Computed values

fcc Y in Fm-3m, no spin by r2SCAN meta-GGA => formation energy 0.09 eV per atom
monoclinic Ga3Se2S2 in C2/m by r2SCAN+rVV10 => volume 19.5 Å³ per atom